Simulation summary

Formula	Space group	System	measured	Functional	Remark	Result
Cs3BiSbBr9	#156	[11-20], [1-100] shear strain component = +1.12%	-	AM05	-	calculated band-gap energy 2.10 eV
Hf5CN4	R-3m	+1% biaxial strain in the (0001) plane	-	DFT (PBEsol)	-	perpendicular strain ε_⊥ along the (0001) normal -0.767 %
BiVO2Se2	#65	-	-	optB88-vdW	-	net spin moment 0.12 μB per atom
Ge	-	-	density = 5.32 g/cm³ (diamond, 298 K), a = 5.658 Å (diamond, table headed low temperature)	DFT (PBE)	-	mass per unit volume 5.030 g/cm^3; average nearest-neighbour interatomic distance 2.497 Å; lattice parameter along the a axis 5.767 Å; closest interatomic contact involving germanium 2.497 Å
Na5LiF6	C2/m	-1.5% uniaxial strain along [100]	-	DFT (PBE)	-	calculated smallest valence-to-conduction band gap at the same k-point 6.320 eV
Na2WS4	#227	-	-	PET-MAD-S 1.6 (machine-learned potential)	-	mean atomic volume 24.2 Å³ per atom
ruthenarsenite (RuAs)	-	-	-	r2SCAN meta-GGA	-	maximum first-shell bond length around arsenic 2.574 Å
TiSn3S5Se3	#156	uniaxial [1-100] strain of +2.4%	-	PBE+D3(BJ)	doubtful: the cells may differ in a second way, such as a distortion that only some of them made, so their differences needn't come from the stated change	average nearest-neighbour interatomic distance 2.571 Å
HfN	#225	same cell size and shape as TiN	-	DFT (PBEsol)	without LO-TO splitting	top zone-centre optical mode 715 1/cm
GeBi2Se2Te2	R-3m	-	-	DFT (PBEsol)	-	enthalpy of formation -0.04 eV per atom
Co3ZnF8	P2/m	+3% uniaxial strain along [010]	-	DFT (PBE)	-	maximum first-shell bond length around fluorine 2.114 Å; ⟨ε_⊥⟩ -1.169 %
BaPb2Sn3O9	#123	uniaxial [110] strain of +1.5%	-	DFT (PBEsol)	-	⟨ε_⊥⟩ -0.387 %
MgZrO3	Cm	-	-	DFT (PBE)	-	average distance from the Mg site to its 7 nearest neighbors 2.350 Å
Cu	-	-	C44 = 75.3 GPa (fcc), Poisson's ratio = 0.326, longitudinal speed of sound = 4700 m/s (mean value), transverse speed of sound = 2310 m/s (fcc, polycrystal), Debye temperature = 320 K (fcc, 298 K, calorimetric)	r2SCAN meta-GGA	-	C44 91.86 GPa; Poisson's ratio ν_H in the Hill approximation 0.343; isotropic aggregate V_P 5.105 km s⁻¹; transverse elastic wave velocity in the polycrystal 2.496 km s⁻¹; Debye temperature from elastic constants 370.1 K
GeSiO4	#173	-	-	HSE06@PBE	-	calculated smallest valence-to-conduction band gap at the same k-point 6.207 eV
SnGePCl	-	2D form	-	LAK	doubtful: the k-points may have missed a band edge, or a crossing of bands	electron band mass 0.83 m_0